Computed values

r2SCAN on r2SCAN+rVV10 geometries predicts that a surface Ru atom (bonded to 6 Al and 4 Ru, and to O and C of the adsorbate; 0.1 Å above the adsorbate-free surface's top heavy atom; one of 4 alike) beside intact adsorbed Cr(CO)6 on clean RuAl(110) surface (coverage 1.00 per nm²) (remark: at best metastable, as a reacted form is lower) has a ground-state q_Bader(Ru) of -1.41 e and a QTAIM charge of Ru in the presence of the core hole, including the hole's charge of -1.30 e.
r2SCAN on r2SCAN+rVV10 geometries gives a surface Ru atom (bonded to 12 Ru; 3.0 Å below the surface's top heavy atom; one of 8 alike) of bare Ru(10-10) slab a ground-state q_Bader(Ru) of 0.02 e and a QTAIM charge of Ru in the presence of the core hole, including the hole's charge of -0.28 e.